Q: What does HSE give for tetragonal RbTl2TaSe4 [I-42m]?
A: The computed band gap is 2.90 eV.

Q: What does DFT-LDA give for C2H [P-3m1]?
A: The computed band gap is 3.25 eV.

Task: estimate the an optimally tuned hybrid result for monoclinic K3P4F3 [P2/m].
Answer: computed band gap 2.34 eV

Q: What does HSE give for rhombohedral PbGeTe2 [R3m]?
A: The computed band gap is 1.06 eV.

Task: estimate the HSE result for monoclinic GaReNCl7 [Cm].
Answer: computed band gap 1.61 eV

Task: estimate the HSE result for orthorhombic Rb2Pd3S4 [Fmmm].
Answer: computed band gap 2.14 eV

Q: What does HSE give for cubic copper(I) telluride?
A: The computed band gap is 0.82 eV.
When Cu2Te (phase not stated) is measured, the optical gap is 1.08 eV.

Task: estimate the GGA-PBEsol result for cubic CaMgPb2 [Fm-3m].
Answer: computed band gap 0.00 eV

Task: estimate the r2SCAN+rVV10 result for tetragonal Ba2H2ICl [P4mm].
Answer: computed band gap 3.58 eV

Task: estimate the r2SCAN+rVV10 result for orthorhombic LiAuI2 [F222].
Answer: computed band gap 1.59 eV

Q: What does HSE give for tetragonal BeMoO4 (beryllium molybdate) [I-4]?
A: The computed band gap is 5.55 eV.

Task: estimate the HSE result for trigonal ThZr(CN2)N2 [P3m1].
Answer: computed band gap 2.97 eV

Task: estimate the HSE result for AgPbCl3 [R3c].
Answer: computed band gap 4.19 eV

Task: estimate the HSE result for rhombohedral Ba(N3)2 (barium azide) [R-3m].
Answer: computed band gap 5.08 eV

Q: What does r²SCAN give for tetragonal Pd4PtHgSe [P4/mmm]?
A: The computed band gap is 0.00 eV.

Q: What does r²SCAN give for rhombohedral Hf2Ni2AlSb [R3m]?
A: The computed band gap is 0.61 eV.